Simulation summary

## monoclinic CoAlCl₆ (C2)
r2SCAN+U+rVV10 results
monolayer thickness between outermost atomic centers: 2.60 Å
centre-to-centre layer separation in the crystal: 5.73 Å
closest atomic contact between neighboring layers: 3.62 Å

## YCo (R-3m)
r2SCAN+rVV10 results
monolayer thickness between outermost atomic centers: 3.57 Å
layer strain upon isolation from the bulk: 1.3 %
centre-to-centre layer separation in the crystal: 6.89 Å
closest atomic contact between neighboring layers: 3.85 Å

## AuSBr (P21/c)
r2SCAN+rVV10 results
monolayer thickness between outermost atomic centers: 4.13 Å
centre-to-centre layer separation in the crystal: 6.29 Å
closest atomic contact between neighboring layers: 3.34 Å

## triclinic Hg(PF₆)I (P1)
r2SCAN+rVV10 results
monolayer thickness between outermost atomic centers: 4.89 Å
centre-to-centre layer separation in the crystal: 6.27 Å
closest atomic contact between neighboring layers: 3.12 Å

## monoclinic PdS₂ (C2/m)
r2SCAN+rVV10 results
monolayer thickness between outermost atomic centers: 1.52 Å
centre-to-centre layer separation in the crystal: 3.73 Å
closest atomic contact between neighboring layers: 3.11 Å

## ZrTiTe4 (C2/m)
r2SCAN+rVV10 results
monolayer thickness between outermost atomic centers: 3.53 Å
centre-to-centre layer separation in the crystal: 6.67 Å
closest atomic contact between neighboring layers: 3.84 Å

## orthorhombic Sc(SeH)Se (Pmn2₁)
r2SCAN+rVV10 results
monolayer thickness between outermost atomic centers: 6.51 Å
centre-to-centre layer separation in the crystal: 8.13 Å
closest atomic contact between neighboring layers: 3.03 Å

## MoS2 (R3m)
r2SCAN+rVV10 results
monolayer thickness between outermost atomic centers: 3.11 Å
layer strain upon isolation from the bulk: 0.0 %
centre-to-centre layer separation in the crystal: 6.19 Å
closest atomic contact between neighboring layers: 3.59 Å

## rhombohedral Ba₈Pd₃P (R3̄m)
r2SCAN+rVV10 results
monolayer thickness between outermost atomic centers: 3.37 Å
layer strain upon isolation from the bulk: 0.8 %
centre-to-centre layer separation in the crystal: 7.53 Å
closest atomic contact between neighboring layers: 4.88 Å

## monoclinic LiMnBr₃ (P2₁/m)
r2SCAN+U+rVV10 results
monolayer thickness between outermost atomic centers: 6.21 Å
layer strain upon isolation from the bulk: -0.1 %
centre-to-centre layer separation in the crystal: 9.41 Å
closest atomic contact between neighboring layers: 3.92 Å

## tetragonal Ca(PF₆)₂ (P4̄m2)
r2SCAN+rVV10 results
monolayer thickness between outermost atomic centers: 6.81 Å
layer strain upon isolation from the bulk: 0.0 %
centre-to-centre layer separation in the crystal: 7.27 Å
closest atomic contact between neighboring layers: 2.92 Å

## orthorhombic ordered SnSe₀.₅S₁.₅ (Pmn2₁)
r2SCAN+rVV10 results
monolayer thickness between outermost atomic centers: 3.07 Å
centre-to-centre layer separation in the crystal: 6.07 Å
closest atomic contact between neighboring layers: 3.69 Å

## trigonal Mn₂Ga₂S₅ (P3̄m1)
r2SCAN+rVV10 results
monolayer thickness between outermost atomic centers: 12.05 Å
layer strain upon isolation from the bulk: 0.0 %
centre-to-centre layer separation in the crystal: 15.22 Å
closest atomic contact between neighboring layers: 3.81 Å

## triclinic C₉H₉NNaO₇PS (P1̄)
r2SCAN+rVV10 results
monolayer thickness between outermost atomic centers: 9.89 Å
centre-to-centre layer separation in the crystal: 8.46 Å
closest atomic contact between neighboring layers: 2.51 Å

## rhombohedral Sr₂PtCu (R3m)
r2SCAN+rVV10 results
monolayer thickness between outermost atomic centers: 3.77 Å
layer strain upon isolation from the bulk: 0.7 %
centre-to-centre layer separation in the crystal: 7.72 Å
closest atomic contact between neighboring layers: 4.59 Å

## rhombohedral BaSrRhGe (R3m)
r2SCAN+rVV10 results
monolayer thickness between outermost atomic centers: 3.95 Å
layer strain upon isolation from the bulk: 2.0 %
centre-to-centre layer separation in the crystal: 8.54 Å
closest atomic contact between neighboring layers: 4.98 Å